Simulation summary

## amorphous In-Ga-Zn-O (In:Ga:Zn = 2:2:1), O atom (bonded to 3 In and 1 Ga; 3.77 Å from the defect) at interstitial H (charge +1; as a hydroxyl; nearest metals Zn at 2.5 Å, Zn at 2.6 Å, Ga at 2.7 Å, In at 2.7 Å and In at 2.9 Å)
HSE06 on r²SCAN geometries results
remark: such values missed their lab check; a learned potential made the glass
¹⁷O quadrupolar coupling constant C_Q: -1.92 MHz

## low-density a-InGaZnO4 (ρ = 5.53 g/cm³), O atom (bonded to 2 In and 1 Zn; 1.98 Å from the defect) at an O vacancy holding two H (charge +2; as one H on metal and a hydroxyl; the missing O was bonded to 4 In; nearest metals In at 2.3 Å, In at 2.3 Å, In at 2.3 Å, In at 2.6 Å and Ga at 3.6 Å)
r2SCAN meta-GGA results
remark: such values missed their lab check; a learned potential made the glass
¹⁷O quadrupolar coupling constant C_Q: -5.26 MHz
quadrupolar asymmetry: 0.73

## amorphous In-Ga-Zn-O (In:Ga:Zn = 1:1:2), O atom (bonded to 1 In, 1 Ga and 1 Zn; 3.89 Å from the defect) at an O vacancy (charge +2; the missing O was bonded to 2 Ga and 1 Zn; nearest metals Ga at 2.1 Å, Zn at 2.4 Å, Zn at 3.1 Å, Ga at 3.2 Å and Zn at 3.5 Å)
HSE06 on r²SCAN geometries results
remark: such values missed their lab check; a learned potential made the glass
¹⁷O quadrupolar coupling constant C_Q: 4.03 MHz

## amorphous Ga-Zn mixed oxide with a molar Ga-to-Zn ratio of 1:1, O atom (bonded to 2 Ga and 2 Zn; to 2 Ga and 1 Zn without the defect; 2.87 Å from the defect) at an O vacancy holding one H (charge +1; as H on metal; the missing O was bonded to 1 Ga and 3 Zn; nearest metals Zn at 1.7 Å, Zn at 1.8 Å, Zn at 2.6 Å, Ga at 3.2 Å and Ga at 3.2 Å)
LAK on r²SCAN geometries results
remark: such values missed their lab check; a learned potential made the glass; includes a lasting rearrangement of the glass
¹⁷O quadrupolar coupling constant C_Q: -4.18 MHz

## amorphous In-Ga-Zn-O (In:Ga:Zn = 2:1:1), O atom (bonded to 2 In and 1 Ga at 1.87 to 2.14 Å), pristine, quenched model 7
HSE06 on r²SCAN geometries results
remark: such values missed their lab check; a learned potential made the glass
¹⁷O quadrupolar coupling constant C_Q: 6.21 MHz

## amorphous In-Ga oxide (In:Ga = 1:5), O atom (bonded to 1 In and 2 Ga at 1.85 to 2.12 Å), defect-free, quenched sample 1
HSE06 on r²SCAN geometries results
remark: such values missed their lab check; a learned potential made the glass
¹⁷O quadrupolar coupling constant C_Q: 6.49 MHz

## amorphous In-Ga-Zn-O (In:Ga:Zn = 3:1:2), O atom (bonded to 3 In and 1 Zn; 3.33 Å from the defect) at an O vacancy holding one H (charge +1; as H on metal; the missing O was bonded to 3 In and 1 Zn; nearest metals Zn at 1.8 Å, In at 2.1 Å, In at 2.5 Å, In at 2.6 Å and Zn at 3.6 Å)
LAK on r²SCAN geometries results
remark: such values missed their lab check; a learned potential made the glass; the sign means little, as η is near 1
¹⁷O quadrupolar coupling constant C_Q: 1.28 MHz

## amorphous In-Zn mixed oxide with a molar In-to-Zn ratio of 2:1, O atom (bonded to 2 In and 1 Zn; to 3 In and 1 Zn without the defect; 2.64 Å from the defect) at interstitial H (charge -1; as H on metal; nearest metals In at 1.8 Å, In at 1.9 Å, Zn at 2.9 Å, In at 3.0 Å and Zn at 3.4 Å)
HSE06 on r²SCAN geometries results
remark: such values missed their lab check; a learned potential made the glass; usually not the lowest form at this charge
¹⁷O quadrupolar coupling constant C_Q: -2.40 MHz

## amorphous In-Ga-Zn-O (In:Ga:Zn = 4:2:3), O atom (bonded to 1 In and 2 Ga; 2.76 Å from the defect) at interstitial H (charge -1; as a hydroxyl; nearest metals Ga at 2.2 Å, Zn at 2.2 Å, Ga at 2.5 Å, Zn at 2.6 Å and In at 3.1 Å)
HSE06 on r²SCAN geometries results
remark: such values missed their lab check; a learned potential made the glass; metals trap two of the electrons, and in HSE06 such forms are almost never as stable as charge +1; includes a lasting rearrangement of the glass
¹⁷O quadrupolar coupling constant C_Q: 6.24 MHz

## amorphous Ga-Zn mixed oxide with a molar Ga-to-Zn ratio of 1:5, O atom (bonded to 4 Zn; 2.81 Å from the defect) at an O vacancy (charge 0; the missing O was bonded to 2 Ga and 1 Zn; nearest metals Ga at 1.4 Å, Ga at 1.6 Å, Zn at 1.7 Å, Zn at 3.3 Å and Zn at 3.4 Å)
HSE06 on r²SCAN geometries results
remark: such values missed their lab check; a learned potential made the glass
¹⁷O quadrupolar coupling constant C_Q: 1.71 MHz

## amorphous In-Ga mixed oxide with a molar In-to-Ga ratio of 1:1, O atom (bonded to 2 In and 1 Ga; 3.38 Å from the defect) at interstitial H (charge -1; as a hydroxyl; nearest metals In at 2.7 Å, In at 2.7 Å, Ga at 2.9 Å, In at 3.0 Å and In at 3.0 Å)
HSE06 on r²SCAN geometries results
remark: such values missed their lab check; a learned potential made the glass; metals trap two of the electrons, and in HSE06 such forms are almost never as stable as charge +1
¹⁷O quadrupolar coupling constant C_Q: 4.47 MHz

## amorphous Ga-Zn mixed oxide with a molar Ga-to-Zn ratio of 1:2, O atom (bonded to 2 Ga and 1 Zn at 1.88 to 2.03 Å), pristine, quenched model 2
r2SCAN meta-GGA results
remark: such values missed their lab check; a learned potential made the glass
¹⁷O quadrupolar coupling constant C_Q: 5.77 MHz
quadrupolar asymmetry: 0.48

## amorphous In-Ga-Zn-O (In:Ga:Zn = 1:3:2), O atom (bonded to 1 Ga and 2 Zn; 3.65 Å from the defect) at interstitial H (charge +1; as a hydroxyl; nearest metals Zn at 2.4 Å, Zn at 2.5 Å, In at 2.6 Å, Ga at 2.6 Å and In at 2.7 Å)
HSE06 on r²SCAN geometries results
remark: such values missed their lab check; a learned potential made the glass
¹⁷O quadrupolar coupling constant C_Q: 3.87 MHz

## amorphous In-Ga-Zn-O (In:Ga:Zn = 5:1:3), O atom (bonded to 1 In, 1 Ga and 1 Zn; 2.85 Å from the defect) at an O vacancy holding one H (charge -1; as H on metal; the missing O was bonded to 2 In, 1 Ga and 1 Zn; nearest metals Ga at 2.0 Å, In at 2.2 Å, In at 2.2 Å, Zn at 2.3 Å and In at 3.4 Å)
r2SCAN meta-GGA results
remark: such values missed their lab check; a learned potential made the glass; it may ionize in a larger cell; metals trap two of the electrons, and in HSE06 such forms are almost never as stable as charge +1
¹⁷O quadrupolar coupling constant C_Q: 5.06 MHz
quadrupolar asymmetry: 0.86

## amorphous In-Ga oxide (In:Ga = 2:1), O atom (bonded to 3 In; 3.10 Å from the defect) at an O vacancy holding two H (charge 0; as two H on metals; the missing O was bonded to 4 In; nearest metals In at 2.1 Å, In at 2.2 Å, In at 2.6 Å, In at 2.6 Å and In at 3.5 Å)
HSE06 on r²SCAN geometries results
remark: such values missed their lab check; a learned potential made the glass
¹⁷O quadrupolar coupling constant C_Q: 5.05 MHz

## amorphous In-Ga-Zn-O (In:Ga:Zn = 3:1:1), O atom (bonded to 4 In at 2.20 to 2.51 Å), pristine, quenched model 2
LAK on r²SCAN geometries results
remark: such values missed their lab check; a learned potential made the glass
¹⁷O quadrupolar coupling constant C_Q: 1.26 MHz